Simulation summary

In2MnHg4Te8 in No. 119 was studied in r2SCAN+rVV10, with faces that a learned potential relaxed and DFT didn't, where its formation energy of a 5 nm particle, from slabs that a learned potential relaxed and DFT didn't equals -0.218 eV per atom. K2NiF4-type NiPr2O4 was studied in r2SCAN+U (remark: 4f moments left out), where its net moment equals 0.00 μB/atom.